| Crystal | Symmetry | System | Theory | Remark | Result |
|---|---|---|---|---|---|
| Hf3RhCu2Al3 | P31m | Zn substituting for Al, 1 in 9 | r²SCAN+SOC | doubtful: it includes the strain energy of another functional's geometry | substitution energy 0.85 eV |
| Cd₂ZnS₂Te(010) slab | Imm2, #44 | 8.4 Å film | HSE06 | - | E_vac − E_CBM 3.83 eV |